First-principles data

Formula & System & Functional & Remark & Result \\
\hline
gas-phase reaction e + PtBr → Br⁺ + Pt + 2e & - & r2SCAN-D4//ωB97X-D3(BJ) & not checked against measurements; includes a large, rough spin-orbit shift; a ground state's spin is unsure & reaction threshold energy from thermochemistry at 0 K 14.80 eV \\
hydrolytic cleavage of the Si–Cl bond in SiH$_3$-Cl in liquid water & 3 further explicit waters, in pure water, associative path & ωB97M-V/SMD//B3LYP-D4 & this method missed its lab check; no saddle was found, so a constrained structure stands in for it & electronic energy of the first transition state (Si-O bond formation) relative to the separated reactants -12.5 kJ mol⁻¹ \\
cleavage of the Sn–O bond of the tin silicate cluster model Sn(OH)$_3$-OSi(OH)$_3$ by OH⁻ in water & 3 further explicit waters, etchant at 1 mol/L, hydrolysis & PBE0-D3(BJ)/SMD//B3LYP-D4 & this method missed its lab check; no saddle was found, so a constrained structure stands in for it; includes the metal's uptake of water; the metal may hold too few waters; forms with a further bridge, which can be much lower, were left out & Gibbs free energy of activation for Sn–O bond cleavage at 25 °C relative to the separated reactants -59.8 kJ mol⁻¹ \\
fluorine-on-oxygen substitutional defect in amorphous indium-gallium-zinc oxide (In:Ga:Zn molar ratio of 1:3:2) & at an O site originally bonded to Ga at 1.87 Å, In at 2.07 Å, In at 2.07 Å & HISS & a learned potential made the glass; not checked against measurements; one site in one model & reaction energy for filling the oxygen vacancy with ½F$_2$ (charge state 0 → +1, Fermi level at the CBM, negative if favorable) -3.69 eV; reaction energy for filling the oxygen vacancy with ½F$_2$ (charge state +2 → +1, Fermi level at the CBM, negative if favorable) -6.01 eV \\
amorphous Si3N4 with 4.3 NH2 and 4.3 NH per nm² & reaction [C2H2N3]* + HfCl4 → Cl* + [C2H2N3]HfCl3 at a full inhibitor layer of 1,2,4-triazole (bound by triazole + NH2* → C2H2N3* + NH3; 3.4 per nm²), 1.16 nm² cell & rev-vdW-DF2//r2SCAN+rVV10 & not checked against measurements; its edge-sharing tetrahedra may be unusually reactive; one patch of a glass that a learned potential made; the slab has a lower form & saddle-point energy relative to the isolated reactants 0.75 eV; activation energy from the adsorbed state 2.11 eV; energy of the adsorbed products relative to the separated reactants -0.54 eV; reaction energy from the separated reactants to the separated products 0.18 eV \\
Mo(NtBu)2(NMe2)2 adsorbed on Mo(110), with half a layer of O in threefold hollows (2×1) & coverage 0.55 per nm², intact & r2SCAN+rVV10 & - & E$_{def}$,surf 0.55 eV; adsorbate distortion energy 1.80 eV; interaction energy between the deformed adsorbate and the deformed surface -4.92 eV; nonlocal dispersion contribution to the adsorption energy -1.40 eV \\
a random hcp Ti0.5Zr0.5 alloy & - & r²SCAN & - & lattice parameter a 3.106 angstrom; lattice constant c 4.881 Å; average bond length between titanium atoms 3.012 angstrom; mean d(Ti-Zr) 3.067 angstrom; average bond length between zirconium atoms 3.141 angstrom \\
pair of neutral Br and Cs atoms in vacuum & lowest electronic state found, relative to the separate atoms & scalar-relativistic ωB97M-V & not checked against measurements & E$_{int}$ at R = 1.3 Å 82.64 eV; E$_{int}$ at R = 1.4 Å 57.66 eV; E$_{int}$ at R = 1.5 Å 40.28 eV; E$_{int}$ at R = 1.6 Å 28.27 eV; E$_{int}$ at R = 1.8 Å 13.47 eV; E$_{int}$ at R = 2 Å 5.195 eV \\
wurtzite AlN with 8.33% Hf on the cation sublattice and 8.33% C on the anion sublattice & stress-free, one quasi-random Al44Hf4C4N44 cell, lowest unconstrained path found for polarization reversal in 48 formula units & LDA & not checked against measurements & ΔE$_{sw}$ (switching barrier) 86.5 meV per formula unit \\
amorphous In-Ga mixed oxide with a molar In-to-Ga ratio of 1:1 & O atom (bonded to 1 In and 2 Ga; 3.63 Å from the defect) at interstitial H (charge -1; as H on metal; nearest metals In at 1.8 Å, Ga at 2.3 Å, Ga at 2.9 Å, In at 3.0 Å and Ga at 3.2 Å) & r²SCAN & such values missed their lab check; a learned potential made the glass; usually not the lowest form at this charge & ¹⁷O NMR quadrupolar coupling parameter C_Q 6.87 MHz; η$_Q$ 0.38 \\
L12 LiAl$_3$ & averaged over orientations, single crystal with fully diffuse surfaces & RPBE + a Boltzmann size-effect model & not checked against measurements; its bulk resistivity comes from a calculation that missed its lab check & electrical resistivity at T = 295 K for a square cross-section interconnect line with 5 nm width 21.0 micro-ohm cm; electrical resistivity at T = 295 K for a square cross-section interconnect line with 10 nm width 13.0 micro-ohm cm; electrical resistivity at T = 295 K for a square cross-section interconnect line with 20 nm width 8.94 micro-ohm cm; electrical resistivity at T = 295 K for a square cross-section interconnect line with 50 nm width 6.49 micro-ohm cm \\
ethylenediamine-assisted hydrolysis of the Si–O bond in Si(OH)F$_2$-OSiH$_3$ (SiO$_2$ cluster model) in aqueous solution & 3 further explicit waters, etchant at 1 mol/L, associative path & ωB97M-V/SMD//B3LYP-D4 & this method missed its lab check & electronic energy of the pre-reaction complex with respect to the separated reactants -79.3 kJ mol⁻¹; electronic energy of the first transition state (Si–O bond formation with hydrogen transfer) with respect to the isolated reactants -43.2 kJ mol⁻¹; electronic energy of the intermediate adduct with respect to the isolated reactants -80.2 kJ mol⁻¹; electronic energy change from the isolated reactants to transition state 2 (Si-O bond dissociation) -54.4 kJ mol⁻¹; electronic energy of the post-reaction complex with respect to the separated reactants -80.4 kJ mol⁻¹ \\